According to HSE06 on r2SCAN+rVV10 geometries, monoclinic P21/c HfO$_{2}$ doped with 25% Ti on the cation sites (stress-free, Hf$_{24}$Ti$_{8}$O$_{64}$ SQS supercell, one configuration) (remark: not checked against measurements) has a highest filled level relative to the polar Pca21 phase's (aligned at the anions) of 0.06 eV and a lowest empty level relative to the polar Pca21 phase's (aligned at the anions) of 0.09 eV.

According to HSE06 on r2SCAN+rVV10 geometries, tetragonal (P42/nmc) HfO2 with Ce on 6.25% of the cation sites, with the dopants filling adjacent cation planes in turn, normal to the polar phase's c axis (stress-free, Hf30Ce2O64 cell) (remark: not checked against measurements) has a highest filled level relative to the polar Pca21 phase's (aligned at the anions) of -0.19 eV and a lowest empty level relative to the polar Pca21 phase's (aligned at the anions) of -0.04 eV.

According to HSE06 on r2SCAN+rVV10 geometries, antipolar orthorhombic (Pbca) Hf0.5Zr0.5O2 with Al on 6.25% of the cation sites, Si on 3.12% of the cation sites and compensating vacancies on 1.56% of the O sites (stress-free, one quasi-random Zr15Hf14Al2SiO63 cell) (remark: not checked against measurements; the polar phase is strongly distorted) has a highest filled level relative to the polar Pca21 phase's (aligned at the anions) of 0.13 eV and a lowest empty level relative to the polar Pca21 phase's (aligned at the anions) of 0.17 eV.

According to HSE06 on r2SCAN+rVV10 geometries, vacancy-compensated Co-doped HfO$_{2}$ in the antipolar Pbca structure, 3.12% Co on cation sites, 1.56% V_O on O sites (stress-free, Hf$_{31}$CoO$_{63}$ SQS supercell, one configuration) (remark: not checked against measurements) has a highest filled level relative to the polar Pca21 phase's (aligned at the anions) of -0.05 eV and a lowest empty level relative to the polar Pca21 phase's (aligned at the anions) of -0.01 eV.

At the HSE06 on r2SCAN+rVV10 geometries level, the antipolar Pbca phase of HfO$_{2}$ with 3.12% cation-site La and 1.56% anion-site F substitution (stress-free, Hf$_{31}$LaO$_{63}$F SQS supercell, one configuration) (remark: not checked against measurements) shows a highest filled level relative to the polar Pca21 phase's (aligned at the anions) of -0.04 eV and a lowest empty level relative to the polar Pca21 phase's (aligned at the anions) of -0.17 eV.

At the HSE06 on r2SCAN+rVV10 geometries level, monoclinic (P21/c) HfO$_{2}$ where Ta occupies 12.5% of the cation sites and N occupies 6.25% of the anion sites (stress-free, Hf$_{28}$Ta$_{4}$O$_{60}$N$_{4}$ SQS supercell, one configuration) (remark: not checked against measurements) shows a highest filled level relative to the polar Pca21 phase's (aligned at the anions) of -0.17 eV and a lowest empty level relative to the polar Pca21 phase's (aligned at the anions) of -0.02 eV.

At the HSE06 on r2SCAN+rVV10 geometries level, antipolar orthorhombic (Pbca) ZrO2 with Ce on 12.5% of the cation sites, with the dopants filling adjacent cation planes in turn, normal to the polar phase's c axis (stress-free, Zr28Ce4O64 cell) (remark: not checked against measurements) shows a highest filled level relative to the polar Pca21 phase's (aligned at the anions) of -0.11 eV and a lowest empty level relative to the polar Pca21 phase's (aligned at the anions) of 0.00 eV.

According to HSE06 on r2SCAN+rVV10 geometries, the tetragonal P42/nmc phase of ZrO$_{2}$ with Gd (6.25% of cation sites) and Ce (3.12% of cation sites), charge-balanced by vacancies on 1.56% of the O sublattice (stress-free, Zr$_{29}$Gd$_{2}$CeO$_{63}$ SQS supercell, one configuration) (remark: not checked against measurements; 4f levels left out) has a highest filled level relative to the polar Pca21 phase's (aligned at the anions) of -0.14 eV and a lowest empty level relative to the polar Pca21 phase's (aligned at the anions) of 0.31 eV.

At the HSE06 on r2SCAN+rVV10 geometries level, tetragonal (P42/nmc) Hf0.5Zr0.5O2 with Zn on 6.25% of the cation sites and compensating vacancies on 3.12% of the O sites (stress-free, one quasi-random Hf15Zr15Zn2O62 cell) (remark: not checked against measurements) shows a highest filled level relative to the polar Pca21 phase's (aligned at the anions) of -0.09 eV and a lowest empty level relative to the polar Pca21 phase's (aligned at the anions) of 0.35 eV.

At the HSE06 on r2SCAN+rVV10 geometries level, tetragonal P42/nmc Hf$_{0.5}$Zr$_{0.5}$O$_{2}$ co-doped with Nb on 6.25% of cation sites and N on 3.12% of anion sites (stress-free, Hf$_{15}$Zr$_{15}$Nb$_{2}$O$_{62}$N$_{2}$ SQS supercell, one configuration) (remark: not checked against measurements) shows a highest filled level relative to the polar Pca21 phase's (aligned at the anions) of -0.10 eV and a lowest empty level relative to the polar Pca21 phase's (aligned at the anions) of 0.15 eV.

At the HSE06 on r2SCAN+rVV10 geometries level, tetragonal (P42/nmc) Hf0.5Zr0.5O2 with Sb on 6.25% of the cation sites and compensating vacancies on 1.56% of the O sites (stress-free, one quasi-random Hf15Zr15Sb2O63 cell) (remark: not checked against measurements; the tetragonal cell is distorted, and is tetragonal only on average) shows a highest filled level relative to the polar Pca21 phase's (aligned at the anions) of -0.33 eV and a lowest empty level relative to the polar Pca21 phase's (aligned at the anions) of 0.46 eV.

According to HSE06 on r2SCAN+rVV10 geometries, orthorhombic Hf$_{0.5}$Zr$_{0.5}$O$_{2}$ (Pbcn, nonpolar) doped with 6.25 cation% V and 3.12 anion% N (stress-free, Hf$_{15}$Zr$_{15}$V$_{2}$O$_{62}$N$_{2}$ SQS supercell, one configuration) (remark: not checked against measurements) has a highest filled level relative to the polar Pca21 phase's (aligned at the anions) of -0.16 eV and a lowest empty level relative to the polar Pca21 phase's (aligned at the anions) of 0.10 eV.

At the HSE06 on r2SCAN+rVV10 geometries level, monoclinic Hf$_{0.5}$Zr$_{0.5}$O$_{2}$, space group P21/c, with Al on 6.25% and Ta on 6.25% of cation sites (stress-free, Hf$_{14}$Zr$_{14}$Al$_{2}$Ta$_{2}$O$_{64}$ SQS supercell, one configuration) (remark: not checked against measurements) shows a highest filled level relative to the polar Pca21 phase's (aligned at the anions) of 0.04 eV and a lowest empty level relative to the polar Pca21 phase's (aligned at the anions) of -0.19 eV.

According to HSE06 on r2SCAN+rVV10 geometries, monoclinic Hf$_{0.5}$Zr$_{0.5}$O$_{2}$, space group P21/c, with La on 6.25% and Ta on 6.25% of cation sites (stress-free, Hf$_{14}$Zr$_{14}$La$_{2}$Ta$_{2}$O$_{64}$ SQS supercell, one configuration) (remark: not checked against measurements) has a highest filled level relative to the polar Pca21 phase's (aligned at the anions) of 0.00 eV and a lowest empty level relative to the polar Pca21 phase's (aligned at the anions) of -0.13 eV.

According to HSE06 on r2SCAN+rVV10 geometries, non-polar orthorhombic (Pbcn) HfO2 with Mo on 12.5% of the cation sites and compensating vacancies on 6.25% of the cation sites (stress-free, one quasi-random Hf26Mo4O64 cell) (remark: not checked against measurements) has a highest filled level relative to the polar Pca21 phase's (aligned at the anions) of -0.26 eV and a lowest empty level relative to the polar Pca21 phase's (aligned at the anions) of -0.01 eV.

At the HSE06 on r2SCAN+rVV10 geometries level, P21/c-phase Hf$_{0.5}$Zr$_{0.5}$O$_{2}$ doped with germanium (6.25% of cations) and containing uncompensated oxygen vacancies (1.56% of oxygen sites) (stress-free, Hf$_{15}$Zr$_{15}$Ge$_{2}$O$_{63}$ SQS supercell, one configuration) (remark: not checked against measurements) shows a highest filled level relative to the polar Pca21 phase's (aligned at the anions) of 0.16 eV and a lowest empty level relative to the polar Pca21 phase's (aligned at the anions) of 0.04 eV.

According to HSE06 on r2SCAN+rVV10 geometries, antipolar orthorhombic (Pbca) ZrO2 with Y on 6.25% of the cation sites, Ti on 3.12% of the cation sites and compensating vacancies on 1.56% of the O sites (stress-free, one quasi-random Zr29Y2TiO63 cell) (remark: not checked against measurements) has a highest filled level relative to the polar Pca21 phase's (aligned at the anions) of -0.17 eV and a lowest empty level relative to the polar Pca21 phase's (aligned at the anions) of 0.33 eV.

According to HSE06 on r2SCAN+rVV10 geometries, tetragonal (P42/nmc) HfO$_{2}$ doped with 75 at.% Zr (cation basis) (stress-free, Zr$_{24}$Hf$_{8}$O$_{64}$ SQS supercell, one configuration) (remark: not checked against measurements) has a highest filled level relative to the polar Pca21 phase's (aligned at the anions) of -0.21 eV and a lowest empty level relative to the polar Pca21 phase's (aligned at the anions) of 0.01 eV.

According to HSE06 on r2SCAN+rVV10 geometries, (Y, Nb)-codoped t-HfO$_{2}$ (P42/nmc) with dopants on 6.25% and 6.25% of cation sites, respectively (stress-free, Hf$_{28}$Y$_{2}$Nb$_{2}$O$_{64}$ SQS supercell, one configuration) (remark: not checked against measurements) has a highest filled level relative to the polar Pca21 phase's (aligned at the anions) of -0.08 eV and a lowest empty level relative to the polar Pca21 phase's (aligned at the anions) of 0.12 eV.

According to HSE06 on r2SCAN+rVV10 geometries, antipolar orthorhombic (Pbca) Hf0.75Zr0.25O2 with uncompensated vacancies on 3.12% of the O sites (stress-free, one quasi-random Hf24Zr8O62 cell) (remark: not checked against measurements) has a highest filled level relative to the polar Pca21 phase's (aligned at the anions) of -0.12 eV and a lowest empty level relative to the polar Pca21 phase's (aligned at the anions) of 0.14 eV.

At the HSE06 on r2SCAN+rVV10 geometries level, vacancy-compensated Ca-doped ZrO$_{2}$ in the antipolar Pbca structure, 6.25% Ca on cation sites, 3.12% V_O on O sites (stress-free, Zr$_{30}$Ca$_{2}$O$_{62}$ SQS supercell, one configuration) (remark: not checked against measurements; the polar phase is strongly distorted) shows a highest filled level relative to the polar Pca21 phase's (aligned at the anions) of -0.15 eV and a lowest empty level relative to the polar Pca21 phase's (aligned at the anions) of -0.37 eV.

According to HSE06 on r2SCAN+rVV10 geometries, antipolar orthorhombic (Pbca) ZrO2 with Si on 3.12% of the cation sites and uncompensated vacancies on 3.12% of the O sites (stress-free, one quasi-random Zr31SiO62 cell) (remark: not checked against measurements) has a highest filled level relative to the polar Pca21 phase's (aligned at the anions) of -0.28 eV and a lowest empty level relative to the polar Pca21 phase's (aligned at the anions) of -0.20 eV.

According to HSE06 on r2SCAN+rVV10 geometries, monoclinic (P21/c) Hf0.5Zr0.5O2 with Cd on 9.38% of the cation sites and compensating vacancies on 4.69% of the O sites (stress-free, one quasi-random Zr15Hf14Cd3O61 cell) (remark: not checked against measurements; the polar phase is strongly distorted; a more distorted form of the stress-free polar phase is lower) has a highest filled level relative to the polar Pca21 phase's (aligned at the anions) of -0.03 eV and a lowest empty level relative to the polar Pca21 phase's (aligned at the anions) of -0.25 eV.

According to HSE06 on r2SCAN+rVV10 geometries, antipolar orthorhombic (Pbca) HfO$_{2}$ co-doped with 6.25 cat.% Gd and 6.25 cat.% Ta (stress-free, Hf$_{28}$Gd$_{2}$Ta$_{2}$O$_{64}$ SQS supercell, one configuration) (remark: not checked against measurements; 4f levels left out) has a highest filled level relative to the polar Pca21 phase's (aligned at the anions) of -0.10 eV and a lowest empty level relative to the polar Pca21 phase's (aligned at the anions) of -0.11 eV.